Task: estimate the r²SCAN result for Ni8Pt2Sb in C2/m, No. 12.
Answer: shortest Ni–Ni distance 2.47 Å, distance between the nearest nickel and platinum atoms 2.50 Å and distance between the nearest nickel and antimony atoms 2.58 Å

Q: What does r²SCAN give for ordered BaRh2Sb1.5As0.5 in P-4m2, No. 115?
A: The distance between the nearest rhodium and arsenic atoms is 2.59 Å, the distance between the nearest rhodium and antimony atoms is 2.59 Å and the distance between the nearest barium and antimony atoms is 3.44 Å.

Q: What does r²SCAN give for Zr3InN in Pmmm?
A: The distance between the nearest zirconium and nitrogen atoms is 2.19 Å and the distance between the nearest zirconium and indium atoms is 3.20 Å.

Task: estimate the r²SCAN+rVV10 result for LiBaPaTe3 in P21/m.
Answer: distance between the nearest lithium and tellurium atoms 2.72 Å, distance between the nearest protactinium and tellurium atoms 3.11 Å and distance between the nearest barium and tellurium atoms 3.46 Å